First-principles data

SiO₂(0001) (α-quartz, bare, siloxane termination), reaction ZrCl4 → ZrCl3* + Cl* (dissociative adsorption), 1.44 nm² cell by RPBE//r²SCAN+rVV10 (remark: not checked against measurements; another bond may react more easily; may be largely strain) → reaction energy ΔE (separated reactants → product) 4.85 eV
reaction hfac* → CF2C(O)CHC(CF3)O* + F* on Al/Cu-terminated η2-CuAl(001) (axes b < c < a), hfac: hexafluoroacetylacetonate by r²SCAN+rVV10//rev-vdW-DF2 (remark: not checked against measurements) → ΔrE for separately adsorbed species -1.89 eV
NH* + O* → OH* + N* on the aluminum-terminated (101̄1) surface of Ni₂Al₃ by optB88-vdW//rev-vdW-DF2 (remark: not checked against measurements) → ΔrE for separately adsorbed species 0.35 eV
bond scission CH₃* → CH₂* + H* on Al/Sc-terminated Al₃Sc(111) bearing 8.6 coadsorbed CH₃ per nm², 1.16 nm² cell by RPBE//rev-vdW-DF2 (remark: not checked against measurements) → ΔrE for separately adsorbed species -0.24 eV
reaction Ru(acac)2(CO)* → Ru(acac)2* + CO* on Al/Ru-terminated RuAl(110), acac: acetylacetonate by RPBE//rev-vdW-DF2 (remark: this method puts whole depositions too far uphill) → ΔrE for separately adsorbed species -0.51 eV
SiICH₃* → SiCH₃* + I* on Si/Ti-terminated Ti₅Si₃(0001) by rev-vdW-DF2 (remark: not checked against measurements; the program warned about an electronic state) → ΔrE for separately adsorbed species -1.13 eV
clean bixbyite In₂O₃(111), ligand transfer O* + NbF5 → O-NbF4* + F*, which hands F to a top In atom (originally bonded to 5 O), 1.78 nm² cell by RPBE//r²SCAN+rVV10 (remark: not checked against measurements; a halogen has also taken the site of a surface O) → ΔE_rxn (separated reactants → product, most favourable site found) -0.64 eV
otherwise H-passivated C(110) diamond surface, reaction SiH2(g) → SiH2* (addition to dangling bonds; one Si atom bonds to the bare site) at a bare C atom, a neighbouring C bears H, 1.07 nm² cell by ωB97M-V//r²SCAN+rVV10 (remark: not checked against measurements; a structure isn't fully relaxed) → reaction energy from separated reactants to product -2.18 eV
the reaction SiHOCH(CH3)2* → SiOCH(CH3)2* + H* on Si/Ti-terminated C54-TiSi2(131) (axes a < b < c) by r²SCAN+rVV10//rev-vdW-DF2 (remark: not checked against measurements) → ΔrE for separately adsorbed species 0.10 eV
Si₀.₅Ge₀.₅(001)-(2×1) at the Si in-plane lattice parameter (ε = −2.0%), otherwise clean, reaction BCl* → B* + Cl* (decomposition of an adsorbed fragment; the group's Cl moves to a surface Ge atom that is bonded to its site) bridging neighbouring atoms of two dimers in one row (Si and Si), 2.36 nm² cell by rev-vdW-DF2//r²SCAN+rVV10 (remark: not checked against measurements; one random arrangement of the alloy; the reference surface relaxed to a lower form) → energy of reaction to the product, lowest-energy site found 0.48 eV
dissociation step *Co(CO)₂(NO) → *Co(CO)(NO) + *CO on the (110) facet of CoSi₂ terminated by both Co and Si by optB88-vdW//rev-vdW-DF2 (remark: this method puts whole depositions too far uphill) → ΔrE for separately adsorbed species -0.43 eV
Ir(cod)(Cp)* → Ir(cyclo[CCHCHCHCH])(cod)* + H* on Ir(100), cod: 1,5-cyclooctadiene by r²SCAN+rVV10//rev-vdW-DF2 (remark: this method puts whole depositions too far uphill; an adsorbate's ring lies on the surface, and has nearly left its metal) → ΔrE for separately adsorbed species -4.01 eV
acac_ad + HCOOH_ad → Hacac_ad + HCOO_ad on the (100) surface of Rh, Hacac: acetylacetone (enol), acac: acetylacetonate by r²SCAN+rVV10//rev-vdW-DF2 (remark: not checked against measurements) → ΔrE for separately adsorbed species -0.80 eV
the reaction N2H4* → NH2NH* + H* on Ru(0001) precovered with 1.3 dmbd per nm², 1.59 nm² cell, dmbd: 2,3-dimethylbutadiene by rev-vdW-DF2 (remark: not checked against measurements) → ΔrE for separately adsorbed species -0.75 eV
SiH₄* → SiH₃* + H* step on a CoSi(100) slab with Co/Si termination and 3.2 Me-amd per nm² already adsorbed, 1.56 nm² cell, Me-amd: N,N'-dimethylacetamidinate by RPBE//rev-vdW-DF2 (remark: not checked against measurements; it may split as it lands; the layer rearranges into a lower form than its reference; the layer has a lower arrangement that the search missed) → ΔrE for separately adsorbed species -0.23 eV
clean Si(111)-2×2 adatom surface, reaction PH2C(CH3)3(g) → PH2* + C(CH3)3* (dissociative adsorption; PH2 goes to the Si rest atom and C(CH3)3 to the Si adatom) at an adatom and the nearest rest atom (bare Si and bare Si), 1.54 nm² cell by r²SCAN+rVV10 (remark: not checked against measurements) → reaction energy from separated reactants to product -2.47 eV
reaction Hf(CH3O)(MeCp)2(CH3)* → Hf(cyclo[C(CH2)CHCHCHCH])(CH3O)(MeCp)(CH3)* + H* on Hf/N-terminated HfN(100) by optB88-vdW//rev-vdW-DF2 (remark: this method puts whole depositions too far uphill; an adsorbate's ring lies on the surface, and has nearly left its metal) → ΔrE for separately adsorbed species -1.28 eV
Si₃₀C₁₀O₅₅H₃₀ model of organosilicate glass (SiCOH) with a methyl-to-silicon ratio of 1:3, reaction Si-O + CH3OH → Si-OCH3 + H-O of one molecule with one Si-O bond, at one 1.63 Å bond picked for a low product, with the attacked Si bonded to 3 O and 1 C, and the leaving O to 2 Si at an angle of 151° to the bond by r²SCAN+rVV10 (remark: this method missed its lab check on reaction energies; the glass is a bond-switching model) → reaction energy ΔE referenced to the isolated molecule and the bare glass, negative if favorable -0.80 eV
bare Co(0001) surface, reaction TiCl3* → TiCl2* + Cl* (further dissociation; following TiCl4 → TiCl3* + Cl*; the grafted Ti is bonded to seven Co of the surface), 0.84 nm² cell by r²SCAN+rVV10 (remark: not checked against measurements) → E_rxn 0.35 eV, energy of reaction to the product, lowest-energy site found 0.15 eV
bare Pt(111) surface, reaction SiHMe3 → SiMe3* + H* (dissociative adsorption), 1.07 nm² cell by RPBE//r²SCAN+rVV10 (remark: not checked against measurements; its electronic state is in doubt) → reaction energy from separated reactants to product -0.73 eV, reaction energy ΔE, separated reactants → product, at the most favorable site found -0.81 eV
SiH₃CH₃* → SiH₂CH₃* + H* on Ni/Si-terminated NiSi(111) with 1.9 (EtCp) per nm² already adsorbed, 1.54 nm² cell by RPBE//rev-vdW-DF2 (remark: not checked against measurements) → ΔrE for separately adsorbed species -1.37 eV
MoBr₂(ads) → MoBr(ads) + Br(ads) on Mo(110) at a Br precoverage of 6.2 nm⁻², 1.12 nm² cell by RPBE//rev-vdW-DF2 (remark: this method puts whole depositions too far uphill; an adsorbed state may be short-lived) → ΔrE for separately adsorbed species -0.89 eV
splitting of the cyclic adsorbate CH(O)CHCHCHCHCH into adsorbed C₆H₆ and one oxygen adatom on the (110) face of tungsten by optB88-vdW//rev-vdW-DF2 (remark: not checked against measurements) → ΔrE for separately adsorbed species -1.86 eV
a-Ta₂O₅ at a surface coverage of 4.7 OH/nm², reaction O-H* + O-Hf(C5H5)(NMe2)2* → (O)2Hf(C5H5)(NMe2)* + HNMe2 (later ligand exchange; following O-H* + HfCp(NMe2)3 → O-Hf(C5H5)(NMe2)2* + HNMe2; the grafted Hf is bonded to one O of the surface), 1.27 nm² cell by r²SCAN+rVV10 (remark: not checked against measurements; one patch of a glass that a learned potential made; the starting surface has a lower form) → energy of reaction including desorption of the gaseous product 0.33 eV, ΔE_rxn to the separated products at the best site found -0.14 eV, energy change to the adsorbed products, before desorption -0.77 eV, energy of desorption of the volatile reaction product 1.10 eV
reaction AlH2(hfac)* → AlH2* + hfac* on Al/Cu-terminated θ-CuAl2(101), hfac: hexafluoroacetylacetonate by RPBE//rev-vdW-DF2 (remark: this method puts whole depositions too far uphill; the surface itself rearranges) → ΔrE for separately adsorbed species 0.95 eV
bare wurtzite ZnO(10-10), reaction H2 → H* + H* (dissociative adsorption), 1.34 nm² cell by r²SCAN+rVV10 (remark: not checked against measurements; a product with both H on O may be much lower) → reaction energy ΔE (separated reactants → product) -0.42 eV
splitting of adsorbed SiBrI₂ into adsorbed SiBrI and one iodine adatom on the silicon-terminated (210) face of HfSi (axis lengths b < c < a) by optB88-vdW//rev-vdW-DF2 (remark: not checked against measurements) → ΔrE for separately adsorbed species -0.36 eV
hydroxylated monoclinic ZrO₂(001) surface bearing 7.5 bridging OH per nm², reaction O-H* + Ti(NMe2)4 → O-Ti(NMe2)3* + HNMe2 (first ligand exchange), 1.07 nm² cell by rev-vdW-DF2//r²SCAN+rVV10 (remark: not checked against measurements) → reaction energy with reactants and products at infinite separation -1.08 eV, final-state energy with the by-product desorbed, referenced to the isolated reactants (best site found) -1.82 eV, energy of the adsorbed products relative to the separated reactants, prior to desorption -1.43 eV, energy of desorption of the volatile reaction product 0.35 eV
β-Si₃N₄(0001) with 6.0 × 10^14 cm⁻² NH₂ and 6.0 × 10^14 cm⁻² NH, etch step (*N)2(*NH)SiF + HCl(g) → (*N)(*NH)SiClF + *NH (HCl breaking the Si-N back bond (to *N)), 1.50 nm² cell by r²SCAN+rVV10 (remark: not checked against measurements) → reaction energy relative to the separated reactants 1.22 eV, ΔE_rxn (separated reactants → product, most favourable site found) 0.50 eV
H-covered 4H-SiC(0001̄) with bilayer steps, apart from the reacting sites, reaction CH3Cl(g) → CH3* + Cl* (dissociative adsorption) at two neighbouring atoms of a step's edge (bare Si and bare Si), 2.62 nm² cell by RPBE//r²SCAN+rVV10 (remark: not checked against measurements; a structure isn't fully relaxed; its electronic state is in doubt) → reaction energy from separated reactants to product -3.61 eV
Zr₂Al₂O₇ in non-crystalline form, reaction Zr-O + HBr → Zr-Br + H-O of one molecule with one Zr-O bond, at one 2.03 Å bond picked for a low transition state, with the attacked Zr bonded to 7 O, and the leaving O to 1 Al and 2 Zr at angles of 104° and 129° to the bond by rev-vdW-DF2 on r²SCAN+rVV10 geometries (remark: the same calculation in r2SCAN+rVV10 missed its lab check on reaction energies; a learned potential made the glass; other bonds change too; the search is unsure in glasses with a metal; the molecule falls apart with no barrier; the attacked bond doesn't fully break) → reaction energy ΔE referenced to the isolated molecule and the bare glass, negative if favorable 0.60 eV
H-covered Ge(111) with one adatom bound to each topmost Ge, etch step (*Ge)SiH2F → *GeF + SiH2(g) (SiH2 leaving), 1.25 nm² cell by HSE06-D3(BJ)//r²SCAN+rVV10 with a CCSD(T) cluster correction (remark: r2SCAN+rVV10 missed its lab check on desorption; other bonds change too) → reaction energy E_rxn with the separated products as the final state 3.76 eV